atomic N adsorbed on bare Cu(111), coverage 1.14 per nm² by vdW-DF2 → shortest bond from adsorbate N to surface Cu 1.87 Å